Computed values

La3TiAl2O9 in P4/mmm; DFT (PBE); density of states within about 0.4 eV of the Fermi level 0.187 states/eV per atom; spin polarisation near the Fermi level 28.65 %
W3VS8 in P-6m2, -0.75% biaxial strain in the (0001) plane; PBE+D3(BJ); density of states within about 0.4 eV of the Fermi level 0.163 states/eV per atom; spin polarisation near the Fermi level -20.05 %; largest spin moment on one atom 0.700 μB; energy relative to the unstrained cell 1.880 meV/atom; mean in-plane stress, positive in tension -2.196 GPa
Ti3ReS8 in P-6m2, #187, P = 0.5 GPa; DFT (PBE) (remark: doubtful); density of states within about 0.4 eV of the Fermi level 0.415 states/eV per atom
YGdCuO4 in Cmcm, #63, in the LaGdCuO4 lattice; DFT (PBEsol); density of states within about 0.4 eV of the Fermi level 0.124 states/eV per atom; spin polarisation near the Fermi level 5.46 %; largest spin moment on one atom 6.793 μB